First-principles data

When the exchange reaction PtF6(g) + TiCl4(g) → PtClF5(g) + TiCl3F(g) is calculated with ωB97X-D3(BJ), the Pt–F bond distance (reacting bond, first reactant) is 1.82 Å, the Mayer bond order of the first reactant's reacting platinum–fluorine bond is 0.93, the q_Hirshfeld(Pt) in the first reactant is 1.05 e, the length of the reacting Ti–Cl bond in the second reactant is 2.16 Å, the Mayer bond order of the reacting Ti-Cl bond in the second reactant is 1.20 and the Hirshfeld charge of the titanium atom in the second reactant is 0.42 e.